Simulation summary

When the (11-20) surface of ordered Hg0.8Zn0.2Te [R3m] (6.8 Å thick film) is calculated with PBEsol, the calculated min. direct gap is 0.894 eV. We ran HSE06 on the lead tin sulfide PbSnS2 [P21/m] (remark: doubtful: the cells may differ in a second way, such as a distortion that only some of them made, so their differences needn't come from the stated change) and found that its calculated min. direct gap is 1.295 eV. When the (11-20) surface of ordered Hg0.25Zn0.75S [P3m1] (3.9 Å thick film) is calculated with HSE06@PBE, the calculated min. direct gap is 3.607 eV. We ran HSE06 on the (100) surface of BiCuSeO [P4/nmm] (7.7 Å thick film) and found that its calculated min. direct gap is 1.309 eV.